First-principles data

Q: What does HSE06 give for the (10-1) surface of ZrTiO4 [P2/c] (ending in O over ZrTiO2, from the bulk band edges)?
A: The EA is 3.35 eV.

Task: estimate the RPA+ on r2SCAN's orbitals result for diffusion of aluminum-site silicon via aluminum vacancies in AlN (q = -2) (remark: this method missed its lab check).
Answer: diffusion barrier in the (0 0 1) plane 3.27 eV

Task: estimate the r2SCAN result for the (110) surface of KNa2BN2 [I4/mmm] (ending in half a plane of Na over KBN2).
Answer: energy separation of unfilled surface states below the conduction-band bottom 1.36 eV and direction-averaged surface stress (tensile positive) -0.1 N/m

Q: What does r2SCAN give for the ZnCoPdO4 (011) surface [#74] (a half-occupied layer of Pd termination above Zn, from the bulk band edges)?
A: The EA is 4.51 eV.

Q: What does r2SCAN give for an aluminum–zirconium defect pair (Al_La–Zr_La) in hexagonal La2O3?
A: The charge-state transition level (+1/-1) referenced to the VBM is 3.92 eV.

Task: estimate the r2SCAN result for As at infinite dilution in Ta4AlC3 MAX phase (remark: it replaces Al).
Answer: solution enthalpy at the solid solubility limit 2.03 eV and change in volume on solute incorporation -1.2 Å³ per solute atom

Q: What does DD-RSH-CAM give for a sulfur-site vacancy in Bi3In4S10 [#2] (site 2i at 0.37 0.52 0.9) (remark: further charges may be stable)?
A: The charge-state transition level (+4/0) referenced to the VBM is 0.78 eV, the charge-state transition level (+4/0) under the CBM is 0.85 eV, the charge-state transition level (0/-2) referenced to the VBM is 1.03 eV and the charge-state transition level (0/-2) under the CBM is 0.61 eV.

Task: estimate the HSE06 result for a carbon–germanium defect pair (C_Si–Ge_Si) in Si.
Answer: binding energy (positive = bound) for (C_Si-Ge_Si)⁰ from C_Si⁰ + Ge_Si⁰ -0.09 eV